{"formula": "Mg₂Pd₃Sn intermetallic", "sg": "P3̄m1", "case": "(101̄0) facet, 7.8 Å film", "xc": "r2SCAN meta-GGA", "average nearest-neighbor distance ⟨d_NN⟩ [Å]": 2.647, "height difference between the highest and lowest nuclei in the film [Å]": 6.362, "shortest nearest-neighbor distance [Å]": 2.575}
{"formula": "CaRuSn intermetallic", "case": "(100) slab, about 9 Å thick (on the ordered crystal's own axes), with Cd for the outermost Ca", "xc": "GGA-PBEsol", "remark": "doubtful: the cells may differ in a second way, such as a distortion that only some of them made, so their differences needn't come from the stated change", "average nearest-neighbor distance ⟨d_NN⟩ [Å]": 2.675, "thickness d from the bottommost to the topmost atom [Å]": 6.581}
{"formula": "Pt (platinum)", "sg": "P6₃/mmc", "case": "(101̄1) facet, 8.6 Å film", "xc": "r2SCAN meta-GGA", "average nearest-neighbor distance ⟨d_NN⟩ [Å]": 2.682, "height difference between the highest and lowest nuclei in the film [Å]": 7.155, "shortest nearest-neighbor distance [Å]": 2.652}
{"formula": "lanthanum manganese nitride La₃Mn₂N₅", "sg": "Immm", "case": "(100) facet, 3.6 Å film", "xc": "GGA-PBEsol", "remark": "not the ground state", "average nearest-neighbor distance ⟨d_NN⟩ [Å]": 2.063, "height difference between the highest and lowest nuclei in the film [Å]": 4.811, "shortest nearest-neighbor distance [Å]": 1.951}
{"formula": "magnesium cadmium mercury sulfide MgCdHgS₃", "sg": "Imm2", "case": "(010) facet, 10.3 Å film", "xc": "HSE06 hybrid DFT", "average nearest-neighbor distance ⟨d_NN⟩ [Å]": 2.463, "height difference between the highest and lowest nuclei in the film [Å]": 8.641, "shortest nearest-neighbor distance [Å]": 2.371}
{"formula": "strontium cadmium oxide Sr₂CdO₃", "sg": "P3̄m1", "case": "(101̄0) facet, 6.1 Å film", "xc": "HSE06 hybrid DFT", "average nearest-neighbor distance ⟨d_NN⟩ [Å]": 2.285, "height difference between the highest and lowest nuclei in the film [Å]": 4.765, "shortest nearest-neighbor distance [Å]": 2.133}
{"formula": "Ga₄AlP₄As", "sg": "I4̄m2", "case": "(100) facet, 7.8 Å film", "xc": "HSE06 hybrid DFT", "average nearest-neighbor distance ⟨d_NN⟩ [Å]": 2.348, "height difference between the highest and lowest nuclei in the film [Å]": 6.557, "shortest nearest-neighbor distance [Å]": 2.323}
{"formula": "cesium chromium vanadium chloride CsCrVCl₆", "sg": "P312", "case": "(112̄0) facet, 6.2 Å film", "xc": "r2SCAN meta-GGA", "average nearest-neighbor distance ⟨d_NN⟩ [Å]": 2.409, "height difference between the highest and lowest nuclei in the film [Å]": 6.333, "shortest nearest-neighbor distance [Å]": 2.226}